Simulation summary

tetragonal (P42/nmc) Hf0.5Zr0.5O2 with uncompensated O vacancies on 1.56% of the O sites, clamped to the polar phase's (001) plane at -2% biaxial strain, in its own lowest orientation, one quasi-random Hf16Zr16O63 cell by r2SCAN+rVV10 (remark: not checked against measurements) => calculated band gap (counting any defect levels) 1.63 eV